Simulation summary

r²SCAN + SOC run on SrAu2O2 in I41/amd finished: valence-band spin splitting = 0.00 meV, valence-band linear Rashba/Dresselhaus spin-splitting coefficient = 0.00 eV Å, SOC-induced conduction-band spin splitting = 0.00 meV, k-linear conduction-band spin-splitting coefficient = 0.00 eV Å